Crystal	Functional	Remark	Result
In(101) bonded to rock salt-structured LiF(001)	r2SCAN+rVV10	this method failed a lab check: a work of adhesion's change between two substrates	work of separation 0.29 J/m²; work of adhesion (at most twice the metal's surface energy) 0.29 J/m²; contact angle 116 degrees
cubic ErSb(100) on a tetragonal WSi2(001) substrate	r2SCAN+rVV10	-	work of separation 1.62 J/m²; shortest distance across 2.66 Å; contact potential -0.45 eV